Calculated properties

At the HSE12 level, Hf2PdGe2 in P4/mbm shows a density of states within about 0.2 eV of the Fermi level of 0.278 states/eV per atom.
According to LDA, the (110) surface of Cs2Rh2NiS4 in Fmmm (7.6 Å film) has a density of states within about 0.2 eV of the Fermi level of 0.951 states/eV per atom, a spin polarisation near the Fermi level of 7.86 % and a largest spin moment on one atom of 0.478 μB.
According to WC, the La$_{2}$Cu$_{2}$Ga (101) surface in P4/mbm (3.5 Å thick film) has a density of states within about 0.2 eV of the Fermi level of 0.922 states/eV per atom.
According to PBEsol, the MgScZr$_{2}$ (110) surface in P4mm (4.5 Å thick film) has a density of states within about 0.2 eV of the Fermi level of 1.433 states/eV per atom.
At the r2SCAN level, the SnGe$_{4}$C (100) surface in I$\bar{4}$m2 (film thickness: 7.6 Å, termination: H) shows a density of states within about 0.2 eV of the Fermi level of 0.038 states/eV per atom and a surface energy relative to the bulk and H2 molecules of -0.238 J/m².
According to WC, Sr2Ag in I4/mcm has a density of states within about 0.2 eV of the Fermi level of 0.853 states/eV per atom.
At the GAM level, the Ta$_{4}$TiC$_{5}$ (001) surface in Immm (7.8 Å thick film) shows a density of states within about 0.2 eV of the Fermi level of 0.354 states/eV per atom.
At the WC level, Mg2ZnSi in Amm2 shows a density of states within about 0.2 eV of the Fermi level of 0.274 states/eV per atom and a mean Fermi velocity of 8.945 10⁵ m/s.
At the MVS level, the SrRhGa (101) surface in P4/nmm (3.7 Å thick film) (remark: doubtful) shows a density of states within about 0.2 eV of the Fermi level of 0.460 states/eV per atom.
According to PBEsol, Co$_{4}$Pt$_{3}$Ni in Immm has a density of states within about 0.2 eV of the Fermi level of 1.089 states/eV per atom, a spin polarisation near the Fermi level of -60.89 %, a shear modulus (Hill average) of 109.6 GPa, a Young's modulus (Hill average) of 286.5 GPa, a largest spin moment on one atom of 1.855 μB and a Poisson's ratio (Hill average) of 0.307.
At the r2SCAN level, GaGe$_{2}$Bi in I$\bar{4}$2d shows a density of states within about 0.2 eV of the Fermi level of 0.071 states/eV per atom.
At the HSE06 level, the (110) surface of Mg5AgIn4 in P4/mmm (6.9 Å film) shows a density of states within about 0.2 eV of the Fermi level of 0.477 states/eV per atom.
According to PBEsol, the Co$_{5}$Pd$_{3}$ (11$\bar{2}$0) surface in R3m (6.5 Å thick film) has a density of states within about 0.2 eV of the Fermi level of 1.153 states/eV per atom, a spin polarisation near the Fermi level of -65.10 % and a largest spin moment on one atom of 2.081 μB.
According to PBEsol, a (110) film of MoIr (about 10 Å thick ({100} on the underlying cubic axes), with Co for the outermost Ir) has a density of states within about 0.2 eV of the Fermi level of 1.070 states/eV per atom and a spin polarisation near the Fermi level of -17.79 %.
At the PBEsol level, a slab model of the (001) surface of Y$_{5}$GeTe$_{4}$ (~9 Å thick, outermost Y replaced by Lu) shows a density of states within about 0.2 eV of the Fermi level of 0.440 states/eV per atom.
According to mBEEF, the WSi (101) surface in P4/nmm (11.0 Å thick film) has a density of states within about 0.2 eV of the Fermi level of 0.339 states/eV per atom.
At the PBEsol+SOC level, the (110) surface of Mn2CoZn in F-43m (4.0 Å film) (remark: doubtful) shows a density of states within about 0.2 eV of the Fermi level of 0.789 states/eV per atom.
At the r2SCAN+SOC level, the Ba$_{2}$PtAuAl$_{4}$ (010) surface in Amm2 (10.7 Å thick film) shows a density of states within about 0.2 eV of the Fermi level of 0.530 states/eV per atom.
According to LDA, MoCr in Pm$\bar{3}$m has a density of states within about 0.2 eV of the Fermi level of 0.655 states/eV per atom and a mean Fermi velocity of 4.863 10⁵ m/s.
According to HSE06, the Sc$_{5}$RuAu$_{4}$ (110) surface in P4/mmm (9.3 Å thick film) has a density of states within about 0.2 eV of the Fermi level of 0.525 states/eV per atom.
According to optPBE-vdW, a (110) film of LaCu2SnSb (about 9 Å thick ({100} on the underlying tetragonal axes)) has a density of states within about 0.2 eV of the Fermi level of 0.435 states/eV per atom.
At the r2SCAN level, the alpha″-Fe$_{8}$N (101) surface (4.1 Å thick film) shows a density of states within about 0.2 eV of the Fermi level of 0.659 states/eV per atom, a spin polarisation near the Fermi level of -58.56 % and a largest spin moment on one atom of 3.079 μB.
According to r2SCAN+SOC, MgLaAgIn in F-43m has a density of states within about 0.2 eV of the Fermi level of 0.409 states/eV per atom and a mean Fermi velocity of 6.698 10⁵ m/s.
At the r2SCAN+SOC level, the La$_{3}$Zn$_{2}$Al (110) surface in P4/mmm (10.4 Å thick film) shows a density of states within about 0.2 eV of the Fermi level of 0.851 states/eV per atom.